DFT results

crystal  symmetry  system  method  remark  isotropic ²⁹Si hyperfine coupling a [MHz]  axial ²⁹Si hyperfine coupling b (A∥ = a + 2b) [MHz]
diamond cubic elemental silicon  -  point defect Tiᵢ, charge 0, spin 1, about C3v symmetry, nucleus: Si with 4 Si at 2.36 Å, 5.96 Å from the atom with the most spin, mean of 3 alike  HSE  the ground state is unsure; the isotropic part lacks core polarization  5.69  -0.08
4H-carborundum  P6₃mc  S_C-N_C, 4H polytype, charge 0, spin 1/2, on the hexagonal site of C and the quasi-cubic site of C, about Cs symmetry, nucleus: Si with 4 C at 1.88 to 1.90 Å, 2.75 Å from the atom with the most spin, mean of 2 alike  r²SCAN on HSE06 geometries  probably depends on the cell's size; the isotropic part lacks core polarization  -9.52  -1.80